First-principles data

r²SCAN on r²SCAN+rVV10 geometries predicts that a surface Ru atom (bonded to 9 Ru, and to Cl of the adsorbate; level with the adsorbate-free surface's top heavy atom; one of 4 alike) beside the adsorbed product of the step WCl5 → WCl4* + Cl* on bare Ru(0001) (coverage 0.99 per nm²) (remark: the product may have lower forms) has a Bader charge on Ru in the ground state of 0.10 e, a Bader charge on Ru in the core-hole state, including the charge of the hole of -0.19 e and a CLS_max − CLS_min for Ru 3d5/2 over like atoms (initial state) of 0.07 eV.